Calculated properties

Formula; Symmetry; Case; Functional; Remark; Calculated band gap [eV]; expt.
KNaCdSnS4; I-4; I-4-ordered, unlike-pair fraction 33%; PBEsol; -; 0.40; -
TlFeSe2; C2/m; uniaxially strained by -2% along [010]; HSE06; "not the ground state; doubtful"; 0.00; unstrained TlFeSe2 (C2/m): band gap = 0.68 eV (electrical conductivity vs temperature)
Sr2Pd3ZnGe4; P-4m2; +0.5% uniaxial strain along [001]; HSE06; -; 0.00; -
tantalum monoboride (TaB); Cmcm; -; r2SCAN+rVV10; -; 0.00; band gap = 0 eV (a metal, no gap)